First-principles data

Q: What does DD-r2SCAN give for a complex of an oxygen vacancy and substitutional strontium on the hafnium site in m-HfO2 (in its lowest form at each charge) (remark: not checked against measurements)?
A: The lowest eigenvalue of the elastic dipole tensor in charge state 0 (positive for lattice expansion) is 8.2 eV, the median of the three elastic dipole tensor eigenvalues for the defect with charge 0 (positive when the crystal tends to expand) is 10.9 eV and the P_1 in the 0 charge state (elastic dipole principal values ordered P_1 ≥ P_2 ≥ P_3, positive for dilatation of the crystal) is 16.9 eV.

Q: What does r2SCAN give for a Ga atom (bonded to 4 O; 3.85 Å from the defect) at an O vacancy (charge 0; the missing O was bonded to 2 Ga and 1 Zn; nearest metals Ga at 1.7 Å, Zn at 1.7 Å, Ga at 2.4 Å, Ga at 3.2 Å and Ga at 3.5 Å) in amorphous Ga-Zn-O with Ga:Zn = 2:1 (remark: not checked against measurements; a learned potential made the glass; with the core hole its sign may differ)?
A: The Ga 1s XPS binding energy shift (initial-state approximation) referenced to the mean of all Ga sites in the defect-free film is 0.56 eV and the initial-state chemical shift of the Ga 1s XPS binding energy from the same atom's defect-free value is 0.19 eV.